Computed values

* Ni3Si (space group Pm-3m), one excess Ru atom, having taken the site of one Ni, which it pushed off: r²SCAN QTAIM atomic charge q(Ru) -0.31 e, atomic magnetic moment of ruthenium 0.15 μB, defect relaxation volume 23.0 Å3, shortest Ru-Si interatomic distance 2.50 Å, shortest Ru-Ni interatomic distance 2.54 Å